Task: estimate the r²SCAN result for trigonal Ca6IrPt [P-31c].
Answer: Ca-site Vzz -3.74 ×10²¹ V/m², η of the EFG at Ca 0.23, magnitude of CQ(Ca) 3.69 MHz and highest-frequency Ca NQR line 0.787 MHz

Task: estimate the r²SCAN result for Rh2NiSb [I4/mmm].
Answer: Sb-site Vzz -5.86 ×10²¹ V/m², η of the EFG at Sb 0.38, magnitude of CQ(Sb) 77.0 MHz and highest-frequency Sb NQR line 22.5 MHz